According to r2SCAN, Lu₂Ir₂O₇ pyrochlore has a real permittivity ε′ at 633 nm of 4.1 and an ε_2 at 633 nm of 0.12.
According to r2SCAN, Ru₂Rh₃Pt₄ [#12] has a real permittivity ε′ at 633 nm of -30 and an ε_2 at 633 nm of 34.
At the r2SCAN level, Mg2Au2Zn [P4/mbm] shows a real permittivity ε′ at 633 nm of -24 and an ε_2 at 633 nm of 8.1.
According to r2SCAN, Sr6Zn5In [Cmmm] has a real permittivity ε′ at 633 nm of -7.9 and an ε_2 at 633 nm of 13.
At the r2SCAN level, Ce₂PaO₆ [#164] shows a real permittivity ε′ at 633 nm of 5.6 and an ε_2 at 633 nm of 0.21.
At the r2SCAN level, RhIr₂Si₂ [#164] shows a real permittivity ε′ at 633 nm of 2.7 and an ε_2 at 633 nm of 17.
According to r2SCAN, ordered Sr₁.₅Ca₀.₅Mg [#123] has a real permittivity ε′ at 633 nm of -4.4 and an ε_2 at 633 nm of 4.9.
According to r2SCAN, SrTl₂ [#194] has a real permittivity ε′ at 633 nm of -10 and an ε_2 at 633 nm of 34.
At the r2SCAN level, Zr₈C₃N₃S₂ [#164] shows a real permittivity ε′ at 633 nm of -5.6 and an ε_2 at 633 nm of 17.
At the r²SCAN+rVV10 level, SrPd₂Bi [#166] shows a real permittivity ε′ at 633 nm of -4.8 and an ε_2 at 633 nm of 12.
At the r2SCAN level, Ca₂MgCu₃ [#194] shows a real permittivity ε′ at 633 nm of -14 and an ε_2 at 633 nm of 6.0.
At the r2SCAN level, CaIrPd [#74] shows a real permittivity ε′ at 633 nm of -8.6 and an ε_2 at 633 nm of 21.
According to r2SCAN, VMn2Fe [F-43m] has a real permittivity ε′ at 633 nm of 5.6 and an ε_2 at 633 nm of 20.
At the r2SCAN level, ScMg₆Ag [#187] shows a real permittivity ε′ at 633 nm of -15 and an ε_2 at 633 nm of 17.
According to r2SCAN, YAlSi [#63] has a real permittivity ε′ at 633 nm of 5.9 and an ε_2 at 633 nm of 21.
According to r2SCAN, ordered HfGa₀.₅Al₀.₅ [#38] has a real permittivity ε′ at 633 nm of 3.9 and an ε_2 at 633 nm of 15.